Simulation summary

At the GGA-PBEsol level, diffusion of the pair of substitutional Cu and a vacancy on Ni sites along the Σ5 (310)[001] symmetric tilt grain boundary in CsCl-type NiAl (remark: not checked against measurements; a lower path may exist) shows an E$_{m}$ along [001] of 1.36 eV, an E$_{m}$ along [1-30] of 3.05 eV, a lowest activation energy for migration along the boundary minus that in the bulk of -1.31 eV and a migration barrier in the easiest direction minus the bulk's, plus the segregation energy of -1.79 eV.
At the r2SCAN-D4/SMD//B3LYP-D4 level, the wet-etch step in which HF in water breaks the Zr-O bond of the ZrO$_{2}$ cluster model Zr(OH)$_{3}$-OZr(OH)$_{3}$ (2 additional explicit water molecules, 1 M etchant, pathway in which the metal first binds the incoming group) (remark: this method missed its lab check; the metal has fewer neighbors than in many solids, so may react far more easily than its film; the metal may hold too few waters; ωB97M-V's barriers on metals are below measured ones; forms with a further bridge, which can be much lower, were left out) shows a ΔG‡(25 °C, largest rise from reactants or any earlier minimum) of 49.4 kJ/mol and a log₁₀(k$_{TST}$/s⁻¹) per bond (25 °C, [etchant] = 1 M) of 4.1.